In-Ga-O in the amorphous phase (In:Ga at. ratio 1:1), Ga atom (bonded to 5 O; 3.78 Å from the defect) at an O vacancy holding one H (charge +1; as H on metal; the missing O was bonded to 2 In and 2 Ga; nearest metals Ga at 1.6 Å, In at 2.2 Å, In at 2.3 Å, Ga at 2.6 Å and Ga at 3.6 Å); r2SCAN (remark: such values missed their lab check; a learned potential made the glass); quadrupole coupling C_Q of ⁷¹Ga: -15.8 MHz; field-gradient asymmetry η: 0.54